Computed values

laitakarite (Bi4Se3) [R-3m], Na substituting for Bi (6-fold site), 1 in 16 by r2SCAN+D3(BJ) => energy of substitution -1.49 eV
orthorhombic Ta2O5 [Cmmm], sulfur substitutional on oxygen (site 3 of 3), 1-in-30 replacement by r2SCAN => energy of substitution 4.11 eV
Mg2CdZnTe4 [Amm2], Al substituting for Cd, 1 in 4 by r2SCAN (remark: doubtful) => energy of substitution 1.21 eV
In2Ga2P3As [Amm2], Si substituting for In, 1 in 8 by r2SCAN => energy of substitution 1.34 eV
orthorhombic RuIrO4 [Cmmm], fluorine substitutional on oxygen (next to 2 Ir and 1 Ru), 1-in-16 replacement by r2SCAN => energy of substitution -0.16 eV
Co2Pd9Au [P4/mmm], Fe substituting for Co, 1 in 8 by r2SCAN (remark: doubtful: it includes the strain energy of another functional's geometry) => energy of substitution -0.72 eV
tetragonal SrRuRhP2 [I-4m2], zirconium substitutional on strontium, 1-in-5 replacement by PET-MAD-S 1.6 (machine-learned potential) => energy of substitution 2.30 eV
rhombohedral CaTiSb2 [R3m], lutetium substitutional on calcium, 1-in-7 replacement by r2SCAN => energy of substitution 0.30 eV